Q: What does HSE06 give for S_C with added H near the interface of SiO₂ on the 4H polytype of SiC, (11-20) face (2.2 Å into the 4H-SiC from interface 1) (remark: one site in one model; this method missed its lab check)?
A: The A_iso(C-13) at the site of maximum spin density, q = +2 is 58.9 MHz.